DFT results

SnO2 (P42/mnm) with Ta on 6.25% of the Sn sites (1.7×10²¹ cm⁻³) (periodic array of neutral dopants, at the undoped r2SCAN lattice, no spin-orbit coupling) was studied in TASK on r2SCAN geometries (remark: the same calculation in HSE06 missed its lab check; dopant states pin the Fermi level, so the carrier count is an estimate), where its calculated change in the band gap on doping (between the host-like band edges) equals 0.162 eV.
Within r2SCAN+rVV10, the band of the symmetric Si-H stretch of SiH3 bonded to Si (one mode per cell) at the reacting site after the step SiH4(g) → SiH3* + H* (at an adatom and the nearest rest atom (bare Si and bare Si)) on clean Si(111)-2×2 with adatoms (1.5 nm² cell) (remark: the product may have lower forms) is found to have a mean length of the stretching bonds of 1.487 Å and a Cartesian force constant between the bond's two atoms (along the bond) of 16.5 eV/Å².
Within ωB97M-V//ωB97X-D3(BJ), gaseous Si(iPr)F3 (name: trifluoro(isopropyl)silane) is found to have a change in the cation's energy on relaxing from the neutral's geometry of -1.01 eV.
Within ωB97M-V/SMD//B3LYP-D4, the aqueous oxidation of the Si-Si bond of SiH2(OH)-SiH3 (a cluster model of silicon) by peracetic acid (3 further explicit waters, etchant at 1 mol/L, multistep oxidation) (remark: this method missed its lab check) is found to have an electronic energy of the reactant complex relative to the separated reactants of -35.1 kJ/mol, an electronic energy of the first transition state relative to the separated reactants (Si-O forms and 2 H transfers) of 15.2 kJ/mol, an electronic energy of the intermediate relative to the separated reactants (adduct) of 9.5 kJ/mol, an electronic energy of the second transition state relative to the separated reactants (Si-O forms, Si-Si breaks and O-O breaks) of 22.3 kJ/mol and an electronic energy of the product complex relative to the separated reactants of -586.2 kJ/mol.
Within harmonic transition-state theory on optB88-vdW//rev-vdW-DF2, the loss of one H atom from adsorbed C2H2 to the Rh(111) surface, leaving CHC* and H* (remark: the same calculation in rev-vdW-DF2 missed its lab check on barriers) is found to have a log10 of the forward rate constant in s⁻¹ (200 °C) of 3.3, a log10 of the forward rate constant in s⁻¹ (300 °C) of 5.1, a log10 of the forward rate constant in s⁻¹ (400 °C) of 6.4, a log10 of the backward rate constant in s⁻¹ (300 °C, per site at unit coverages) of 7.3 and a log10 of the reaction probability per collision from the gas (300 °C) of 0.0.
Within r2SCAN on r2SCAN+rVV10 geometries, the reaction Si-O + H2 → Si-H + H-O of one molecule with one Si-O bond in amorphous SiOCN with 11 at.% H (Si40O40N18C10H14 model) (one typical bond, r = 1.63 Å, θ(Si–O–Si) = 160°, nearest neighbors of attacked Si: 3 O and 1 C, of leaving O: 2 Si) (remark: not checked against measurements; the glass is a bond-switching model) is found to have an energy of the molecule beside the bond before it reacts (relative to the free gas and the empty glass) of 0.31 eV.
Within r2SCAN+rVV10, the reaction B-N + HF → B-F + H-N of one molecule with one B-N bond in amorphous SiBCN with 8% H (modelled as Si28B24N54C8H10) (at one 1.46 Å bond picked as typical, with the attacked B bonded to 3 N, and the leaving N to 1 B and 2 Si at angles of 81° and 83° to the bond, with the molecule beside it, before it reacts) (remark: the glass is a bond-switching model) is found to have a distance from the attacked B to the leaving N of 1.49 Å, a distance from the attacked B to the molecule's F of 2.41 Å, a distance from the molecule's F to the transferred H of 0.98 Å and a distance from the leaving N to the transferred H of 1.72 Å.
Within r2SCAN on r2SCAN+rVV10 geometries, an F atom (bonded to Si of the surface; one of 2 alike) of reacted WF6 (split into F4W (on N and Si) and 2 × F (on Si)) on β-Si3N4 (0001) surface without adsorbates (adsorption density 0.67 nm⁻²) (remark: the surface is metastable, as it has a lower form; other products may be lower) is found to have a Bader charge of F (ground state) of -0.85 e, a Bader charge of F (with the core hole, counting its charge) of -0.03 e, an adsorbate's gain of Bader electrons with the core hole (which overstates the charge transfer) of 0.15 and a range of the initial-state F 1s shifts over the like atoms (highest less lowest) of 0.15 eV.
The recoil ejection of O from the surface of adsorbate-free NiO(100) (outermost O atom with 5 O-Ni bonds to the surface, 7.579 eV recoil along the outward surface normal, 1.38 nm² cell, 0 K, single trajectory) was studied in r2SCAN molecular dynamics, where its force pulling the O back (at 5.72 fs) equals 1.98 eV/Å, its force pulling the O back (at 11.86 fs) equals 3.37 eV/Å, its force pulling the O back (at 17.73 fs) equals 3.76 eV/Å, its force pulling the O back (at 26.56 fs) equals 2.59 eV/Å, its force pulling the O back (at 38.09 fs) equals 1.21 eV/Å and its force pulling the O back (at 49.83 fs) equals 0.86 eV/Å.
gaseous BMe2(NH3) (name: amminedimethylboron) was studied in PBE0-D3(BJ)//ωB97X-D3(BJ) (remark: not checked against measurements; the ion is at best metastable), where its anion vertical detachment energy (the anion is in loosely held pieces) equals 0.48 eV.
antipolar orthorhombic (Pbca) HfO2 with Zr on 75% of the cation sites, with the dopants filling adjacent cation planes in turn, normal to the polar phase's c axis (supercell of Zr24Hf8O64, σ_ij = 0 for all components) was studied in r2SCAN+rVV10, where its shortest edge of the pseudocubic cell equals 5.022 Å, its middle edge of the pseudocubic cell equals 5.075 Å and its longest edge of the pseudocubic cell equals 5.250 Å.
the gas-phase dissociative ionization e⁻ + Si(tBu)Cl2 → SiCl2⁺ + tBu + 2 e⁻ was studied in ωB97M-V//ωB97X-D3(BJ) (remark: not checked against measurements), where its thermochemical threshold energy at 0 K equals 11.17 eV.
The Hf–Mg complex (Hf_In–Mg_Zn) in InGaZnO4 (IGZO) (P2/m) (Ga and Zn arranged in rows, +1 charge state, 6-fold oxygen-coordinated In site, bond lengths 2.17 to 2.23 Å) was studied in DFT (r2SCAN) (remark: such values missed their lab check, which had only other elements), where its initial-state Zn 2p binding-energy shift from the perfect crystal (one atom 2.9 Å from the defect's centre) equals 0.36 eV, its initial-state Ga 2p binding-energy shift from the perfect crystal (one atom 2.9 Å from the defect's centre) equals 0.33 eV, its initial-state Ga 2p binding-energy shift from the perfect crystal (one atom 4.1 Å from the defect's centre) equals 0.60 eV, its initial-state Ga 2p binding-energy shift from the perfect crystal (one atom 4.5 Å from the defect's centre) equals 0.38 eV, its initial-state Zn 2p binding-energy shift from the perfect crystal (one atom 4.6 Å from the defect's centre) equals 0.37 eV and its initial-state Zn 2p binding-energy shift from the perfect crystal (one atom 5.2 Å from the defect's centre) equals 0.38 eV.
gaseous Nb(NH2)3 (name: triamidoniobium) was studied in CCSD(T)//ωB97X-D3(BJ) (remark: not checked against measurements; a ground state's spin is unsure), where its adiabatic electron affinity equals 0.22 eV and its anion vertical detachment energy equals 0.79 eV.
a rutile cell of 8 TiO2 formula units in which tin replaces 3 of the titanium atoms (single quasi-random configuration, unstressed, Imm2 (No. 44), undistorted rutile cell axes, a ≤ b) was studied in r2SCAN+rVV10 (remark: not checked against measurements; functionals give different space groups; undoped rutile TiO2 comes out much too soft; includes local shifts around the defects), where its mean polar displacement of Ti along a equals 0.056 Å, its mean polar displacement of Ti along b equals 0.056 Å and its mean polar displacement of Ti along c equals 0.000 Å.
A Zn atom (bonded to 5 O; 3.93 Å from the defect) at interstitial H (charge -1; as a hydroxyl; nearest metals Zn at 2.4 Å, Ga at 2.5 Å, Zn at 2.6 Å, In at 2.8 Å and In at 3.0 Å) in amorphous indium gallium zinc oxide with an atomic ratio of In:Ga:Zn = 5:1:6 was studied in HSE06 on r2SCAN geometries (remark: such values missed their lab check; a learned potential made the glass; it may ionize in a larger cell; metals trap two of the electrons, and in HSE06 such forms are almost never as stable as charge +1), where its quadrupole coupling C_Q of ⁶⁷Zn equals -14.3 MHz.
Within a collision-limit estimate on PBE0-D3(BJ), the gas-phase reaction TiCl3(OH) → TiCl3 + OH (remark: not checked against measurements) is found to have a log10 of an upper bound on the high-pressure rate constant in s⁻¹ (200 °C) of -28.4, a log10 of an upper bound on the high-pressure rate constant in s⁻¹ (300 °C) of -20.5 and a log10 of an upper bound on the high-pressure rate constant in s⁻¹ (400 °C) of -15.0.
Within PBEsol + Landauer transport, the body-centred cubic W(110) / C / body-centred cubic W(110) stack with C at 3.5 × 10¹⁴ cm⁻² (stacking from bottom to top, close-packed rows parallel) (remark: the same calculation in r2SCAN missed its lab check on sharp joins of pure metals; an idealized interface) is found to have a specific resistance of 0.554 fΩ m², a mean electron reflection probability of 33.0 % and a Landauer conductance per area of 0.5963 ×10¹⁵ S/m².
the reaction 2 AlH3(N(CH3)3)(g) + 2 MoOCl4(g) → Mo(s) + MoO2Cl2(g) + 2 AlCl3(g) + 2 N(CH3)3(g) + 3 H2(g) was studied in ωB97M-V with measured sublimation enthalpies (remark: this method missed its lab check), where its reaction enthalpy at 298 K equals -7.31 eV.
Within DFT-PBEsol, polar orthorhombic (Pca21) HfO2 with Sc on 12.5% of the cation sites and compensating vacancies on 3.12% of the O sites ((111) film with ε_xx = ε_yy = -2% in the film plane, one quasirandom Hf28Sc4O62 supercell, monodomain, index 1 for the long axis, index 3 for the polarization direction relative to fluorite) (remark: not checked against measurements) is found to have a piezoelectric constant d33,f of a clamped film (along its normal) of -3.56 pm/V.
Within DFT-PBEsol, Lu5Ge3 (P63/mcm) (r2SCAN structure) is found to have a product ρλ of resistivity and mean free path (constant mean free path, along a) of 41.9 ×10⁻¹⁶ Ω m², a product ρλ of resistivity and mean free path (constant mean free path, along c) of 29.4 ×10⁻¹⁶ Ω m² and a product ρλ of resistivity and mean free path (constant mean free path, from the conductivity's mean over directions) of 36.7 ×10⁻¹⁶ Ω m².
A Zn atom (neighbours O at 2.00, 2.03 and 2.03 Å; H at 1.60 Å; nearest metal Zn at 2.79 Å; 1.6 Å from the defect) at interstitial H (charge -1; as H on metal; nearest metals Zn at 1.6 Å, Zn at 1.8 Å, Zn at 2.8 Å, Zn at 3.2 Å and Ga at 3.3 Å) in amorphous oxide of Ga and Zn in the atomic ratio 1:2 was studied in HSE06 on r2SCAN geometries (remark: such values missed their lab check; a learned potential made the glass; usually not the lowest form at this charge; includes a lasting rearrangement of the glass), where its quadrupole coupling C_Q of ⁶⁷Zn equals 26.5 MHz and its field-gradient asymmetry η equals 0.72.
RuO4 adsorbed on a full inhibitor layer of butyl(dimethylamino)dimethylsilane (bound by SiMe2(nBu)(NMe2) + H* → SiC6H15* + C2H7N; 2.1 per nm²), less one molecule per cell, on amorphous SiO2 with 4.1 OH/nm² (1.45 nm² surface unit cell, gas-phase pressure of 10 Pa) was studied in transition-state theory on HSE06-D3(BJ)//r2SCAN+rVV10 (remark: not checked against measurements; one patch of a glass that a learned potential made; the slab has a lower form; with estimated vibrations), where its log10 of the equilibrium fractional coverage by the intact molecule, ignoring reactions (250 °C) equals -6.7.
Within r2SCAN-D4//ωB97X-D3(BJ), the gas-phase dissociative ionization e⁻ + TaF4(NHMe) → TaF4 + NHMe⁺ (rearranged) + 2 e⁻ (remark: not checked against measurements) is found to have a thermochemical threshold energy at 0 K of 10.08 eV.